We ran binary-encounter-Bethe (BEB) theory on G0W0 levels//ωB97X-D3(BJ) on gaseous ReH3 (name: rhenium trihydride) (remark: not checked against measurements; a ground state's spin is unsure) and found that its total EI cross section (10 eV) is 0.102 Å², its total EI cross section (12 eV) is 0.606 Å², its total EI cross section (15 eV) is 1.96 Å², its total EI cross section (20 eV) is 3.97 Å², its total EI cross section (30 eV) is 6.21 Å² and its total EI cross section (50 eV) is 7.52 Å².

When gaseous CBr2I (name: dibromoiodomethyl radical) is calculated with binary-encounter-Bethe (BEB) theory on G0W0 levels//ωB97X-D3(BJ) (remark: not checked against measurements), the total EI cross section (10 eV) is 0.213 Å², the total EI cross section (12 eV) is 1.38 Å², the total EI cross section (15 eV) is 4.02 Å², the total EI cross section (20 eV) is 8.02 Å², the total EI cross section (30 eV) is 12.8 Å² and the total EI cross section (50 eV) is 15.7 Å².

When gaseous Se(NH2)(OtBu) (name: amido(tert-butoxo)selenium) is calculated with binary-encounter-Bethe (BEB) theory on G0W0 levels//ωB97X-D3(BJ) (remark: not checked against measurements), the total EI cross section (10 eV) is 0.332 Å², the total EI cross section (12 eV) is 1.12 Å², the total EI cross section (15 eV) is 3.15 Å², the total EI cross section (20 eV) is 7.60 Å², the total EI cross section (30 eV) is 14.1 Å² and the total EI cross section (50 eV) is 19.3 Å².

We ran binary-encounter-Bethe (BEB) theory on G0W0 levels//ωB97X-D3(BJ) on gaseous IrMe(CO)4 (name: tetracarbonyl(methyl)iridium) (remark: not checked against measurements) and found that its total EI cross section (10 eV) is 0.289 Å², its total EI cross section (12 eV) is 1.20 Å², its total EI cross section (15 eV) is 2.83 Å², its total EI cross section (20 eV) is 6.71 Å², its total EI cross section (30 eV) is 13.4 Å² and its total EI cross section (50 eV) is 19.3 Å².